According to PBEsol, Y_Pb^× in half-Heusler YAuPb (24-atom cell, from the pure elements) has a formation energy of 1.42 eV.
According to PBE, V_Ga^× (site 2 of 4) in indium gallium aluminum nitride (InGa4AlN6) [No. 156] (36-atom cell, from the pure elements) has a formation energy of 6.86 eV.
At the PET-OMat-S+D3(BJ) (machine-learned potential) level, a neutral Li interstitial in In2Ga2AlP5 [Cm] (30-atom cell, from the pure elements) shows a formation energy of -0.54 eV.
At the PET-OMat-S (machine-learned potential) level, Hf_i^× in intermetallic Hf2IrAgSn2 [No. 160] (24-atom cell, from the pure elements) shows a formation energy of 1.31 eV.
According to LDA, V_As^× in Al2PAs [No. 8] (under -3.6% of biaxial strain in the (11-20) plane ({110} on the underlying cubic axes), 36-atom cell, from the pure elements) (remark: doubtful: it includes the strain energy of another functional's geometry) has a formation energy of 3.42 eV.
According to SevenNet-l3i5 (machine-learned potential), V_Sr^× in C15 SrPt2 (24-atom cell, Pt-rich) has a formation energy of -0.17 eV.
According to LDA, B_N^× in boron nitride [No. 119] (under -2% of biaxial strain in the (001) plane, 32-atom cell, N-rich) (remark: doubtful: it includes the strain energy of another functional's geometry) has a formation energy of 11.64 eV.
At the rev-vdW-DF2 level, a neutral In-on-Mg antisite in MgZrInC [P-6m2] (32-atom cell, from the pure elements) (remark: doubtful: it includes the strain energy of another functional's geometry) shows a formation energy of 0.77 eV.
At the PBE level, a neutral Li vacancy in Li2Mg4PtNi [R-3m] (32-atom cell, from the pure elements) shows a formation energy of 0.50 eV.
According to r2SCAN, V_Si^× (site 2 of 4) in hafnium titanium silicide (HfTiSi4) [No. 38] (30-atom cell, from the pure elements) (remark: doubtful: it includes the strain energy of another functional's geometry) has a formation energy of 0.53 eV.
According to optB88-vdW, V_S^× (site 2 of 2) in SnSSe [No. 156] (24-atom cell, from the pure elements) (remark: doubtful: it includes the strain energy of another functional's geometry) has a formation energy of 1.49 eV.
According to PBEsol, V_Cd^× (next to 3 S and 1 Se) in Cd2SSe [No. 156] (32-atom cell, from the pure elements) has a formation energy of 3.70 eV.
According to PBE, As_Sb^× in InAlAsSb [No. 160] (28-atom cell, from the pure elements) has a formation energy of -0.38 eV.
At the r2SCAN+D3(BJ) level, V_Cd^× (site 5 of 6) in Cd6SSe5 [No. 8] (24-atom cell, from the pure elements) (remark: doubtful: it includes the strain energy of another functional's geometry) shows a formation energy of 4.14 eV.
According to MACE-MPA-0 (machine-learned potential), V_Zr^× (site 1 of 2) in barium zirconium tin oxide (Ba4Zr3SnO12) [No. 123] (40-atom cell, from the pure elements) has a formation energy of 15.05 eV.
At the r2SCAN+rVV10 level, S_i^× in Sr4Se3S [No. 221] (32-atom cell, from the pure elements) (remark: doubtful: it includes the strain energy of another functional's geometry) shows a formation energy of 0.80 eV.